Computed values

compound & symmetry & system & method & remark & maximum directional κL at 100 K from the r2SCAN+U phonon Boltzmann transport equation [W/m-K] & average κL at 100 K without isotope scattering (r2SCAN+U, phonon BTE) [W/m-K] & a-axis lattice thermal conductivity κ_lat at 100 K (r2SCAN+U, phonon BTE) [W/m-K] & r2SCAN+U phonon thermal conductivity in the b direction at 100 K from the Boltzmann transport equation [W/m-K] & κL along c at 100 K (r2SCAN+U, phonon BTE) [W/m-K] \\
\hline
monoclinic copper monoxide & C2/c, no. 15 & temperature: 100 & r2SCAN+U & without scattering by spins & 353.43 & 311.99 & 347.67 & 259.62 & 174.66 \\